DFT results

formula & symmetry & theory & result \\
\hline
intermetallic SrAu$_{3}$Sn & #107 & DFT-r2SCAN & real part of the dielectric function at 633 nm -11; ε″(633 nm) 21 \\
calcium nickel rhodium arsenide Ca$_{2}$Ni$_{3}$RhAs$_{4}$ & #115 & DFT-r2SCAN & volume per atom 16.6 Å3/atom \\
W2OF8 & P1 & r2SCAN+U+rVV10 & stiffness coefficient c$_{24}$ -1.3 GPa; stiffness coefficient c$_{25}$ 2.9 GPa; stiffness coefficient c$_{26}$ 3.4 GPa; stiffness coefficient c$_{34}$ 11.5 GPa; stiffness coefficient c$_{35}$ 25.2 GPa; stiffness coefficient c$_{36}$ 1.9 GPa \\
potassium copper magnesium fluoride K$_{3}$CuMg$_{2}$F$_{9}$ & #12 & DFT-r2SCAN & average electron effective mass 40.00 m0 \\
C2H6N2O & P212121 & r2SCAN+rVV10 shifted to the HSE06 gap & direct absorption onset at α = 1 μm⁻¹ 6.92 eV; calculated absorption onset relative to the band gap 0.29 eV; direct absorption onset at α = 10 μm⁻¹ 7.16 eV; direct absorption coefficient at 589 nm 0.00 per μm; limiting efficiency of a 0.5-micrometre-thick solar cell based on the direct absorption spectrum 0.0 % \\
hafnium zirconium tin carbide Hf$_{3}$ZrSn$_{2}$C$_{2}$ & #156 & DFT-r2SCAN & mean Bader effective charge Q$_{B}$ of Hf 1.65 e; mean Bader effective charge Q$_{B}$ of Zr 1.57 e; mean Bader effective charge Q$_{B}$ of Sn -0.99 e; mean Bader effective charge Q$_{B}$ of C -2.26 e \\
ordered Rb$_{0.25}$Li$_{0.75}$PaO$_{3}$ & Im-3, cubic & r2SCAN shifted to the HSE06 gap + SOC & direct absorption onset at α = 10 μm⁻¹ 5.64 eV; direct absorption coefficient at 589 nm 0.00 per μm; limiting efficiency of a 0.5-micrometre-thick solar cell based on the direct absorption spectrum 0.0 % \\
strontium iron phosphide SrFe$_{2}$P$_{2}$ & #139 & DFT-r2SCAN & Curie–Weiss temperature -1480 K \\